Formula, Symmetry, Case, Theory, Formation energy [eV]
trigonal Mg2STe2Zn, "P3m1, No. 156", "neutral missing Te atom (next to 4 Mg), 24-atom cell, from the pure elements", r²SCAN, 3.65
cubic Ba2O6SnZr, "Fm-3m, No. 225", "neutral missing Zr atom, 40-atom cell, from the pure elements", MACE-MPA-0 (machine-learned potential), 14.91